Calculated properties

[DFT-PBEsol] RbCd2AsSe (space group I-4m2): cell volume per atom = 32.5 A^3/atom
[PET-MAD-S 1.6+D3(BJ) (machine-learned potential)] alumina (Al2O3) (space group R3m), +2.4% uniaxial strain along [0001]: ΔE vs. the undeformed cell = 6.127 meV per atom, σ_uniaxial (tensile > 0) = 9.079 GPa
[DFT-PBE] 2H-silver, -3% biaxial strain in the (0001) plane: DOS within ~0.2 eV of EF = 0.287 states/eV per atom, Fermi-surface average of vF = 13.52 10⁵ m/s, average in-plane stress (tensile positive) = -5.637 GPa
[rev-vdW-DF2] aluminum phosphide (AlP) (space group P6_3/mmc) (remark: without LO-TO splitting): highest-frequency Γ mode without LO–TO splitting = 532 1/cm